crystal & system & theory & remark & intrinsic-atomic-orbital (IAO) charge of P (ground state) [e] \\
\hline
SiO2-covered Si(001) & added P atom (bonded to 4 Si at 2.33 to 2.36 Å; 3.7 Å into the Si from the interface) at P on Si's site with added H (charge +2; 2.7 Å into the Si from the interface) in a stack & HSE06 & one small model of the interface & -0.01 \\